germanium antimonide (Fm-3m) was studied in PBEsol, where its electron-phonon coupling constant λ equals 0.932 and its electrons' mean free path at 300 K equals 7.061 nm.
Na (Im-3m) was studied in r2SCAN, where its electron-phonon coupling constant λ equals 0.176 and its electrons' mean free path at 300 K equals 46.06 nm. Measurements on it find an electron–phonon coupling constant of 0.16 (recommended thermodynamic lambda).
Within PBEsol, cubic lutetium dihydride is found to have an electron-phonon coupling constant λ of 0.264 and an electrons' mean free path at 300 K of 12.03 nm.
Lu3SnC (Pm-3m) was studied in PBEsol, where its electron-phonon coupling constant λ equals 0.239 and its electrons' mean free path at 300 K equals 8.318 nm.
Within r2SCAN, TiTaMo4 (Cmmm) is found to have an electron-phonon coupling constant λ of 0.241 and an electrons' mean free path at 300 K of 14.86 nm.
WRu3 (Pm-3m) was studied in r2SCAN, where its electron-phonon coupling constant λ equals 0.682 and its electrons' mean free path at 300 K equals 6.792 nm.
MoRu2 (C2/c) was studied in PBEsol, where its electron-phonon coupling constant λ equals 0.592 and its electrons' mean free path at 300 K equals 4.771 nm.
Within PBEsol, TaZrMo2P4 (Pmm2) (same cell size and shape as TaNbMo2P4) is found to have an electron-phonon coupling constant λ of 0.228 and an electrons' mean free path at 300 K of 9.674 nm.
Within PBEsol, Ti2MoSi (Ama2) (remark: doubtful) is found to have an electron-phonon coupling constant λ of 0.865 and an electrons' mean free path at 300 K of 1.289 nm.
Within r2SCAN, ZrTaW2Si2 (Fmm2) is found to have an electron-phonon coupling constant λ of 0.794 and an electrons' mean free path at 300 K of 2.450 nm.
Within r2SCAN, Sr2CdSi (Amm2) (same cell size and shape as Sr2InSi) (remark: doubtful) is found to have an electron-phonon coupling constant λ of 0.346 and an electrons' mean free path at 300 K of 3.521 nm.
Within r2SCAN, fcc Ca (Fm-3m) is found to have an electron-phonon coupling constant λ of 0.129 and an electrons' mean free path at 300 K of 22.68 nm.
ZrNbAl6 (Cmmm) was studied in r2SCAN, where its electron-phonon coupling constant λ equals 0.158 and its electrons' mean free path at 300 K equals 17.04 nm.
Within r2SCAN, Ca3MgN (Pm-3m) is found to have an electron-phonon coupling constant λ of 0.213 and an electrons' mean free path at 300 K of 9.799 nm.
Within r2SCAN, IrPt7 (Fm-3m) is found to have an electron-phonon coupling constant λ of 0.643 and an electrons' mean free path at 300 K of 3.511 nm.
Within PBEsol, Mg3ScS4 (Cmmm) is found to have an electron-phonon coupling constant λ of 0.206 and an electrons' mean free path at 300 K of 8.307 nm.
Within r2SCAN, TaRh (P21/m) is found to have an electron-phonon coupling constant λ of 0.618 and an electrons' mean free path at 300 K of 5.328 nm.
Within r2SCAN, Ti3Ru (Cmcm) is found to have an electron-phonon coupling constant λ of 0.540 and an electrons' mean free path at 300 K of 3.675 nm.
Within PBEsol, ZnZr3 (Pmmn) (same cell size and shape as MgZr3) is found to have an electron-phonon coupling constant λ of 0.701 and an electrons' mean free path at 300 K of 1.670 nm.
Within PBEsol, CaY3 (Pmm2) is found to have an electron-phonon coupling constant λ of 0.600 and an electrons' mean free path at 300 K of 1.709 nm.
Within PBEsol, TaPd2 (Immm) is found to have an electron-phonon coupling constant λ of 0.440 and an electrons' mean free path at 300 K of 8.222 nm.
Ba2SrSc (F-43m) was studied in r2SCAN, where its electron-phonon coupling constant λ equals 0.328 and its electrons' mean free path at 300 K equals 3.982 nm.
Zr3MoPd2Si3 (Amm2) was studied in PBEsol (remark: doubtful), where its electron-phonon coupling constant λ equals 0.417 and its electrons' mean free path at 300 K equals 3.655 nm.
Ti2InAl3 (Cmmm) was studied in r2SCAN, where its electron-phonon coupling constant λ equals 0.195 and its electrons' mean free path at 300 K equals 12.78 nm.